First-principles data

CCSD(T)//ωB97X-D3(BJ) run on the gas-phase dissociative ionization e⁻ + GaH(OH)2 → Ga(OH)2⁺ + H + 2 e⁻ (remark: not checked against measurements) finished: thermochemical threshold energy at 0 K = 11.20 eV
CCSD(T)//ωB97X-D3(BJ) run on dissociation of an isolated SiHFCl₂ molecule into SiHCl₂ and F⁻ upon capture of a free electron (remark: not checked against measurements) finished: thermochemical threshold energy at 0 K = 3.35 eV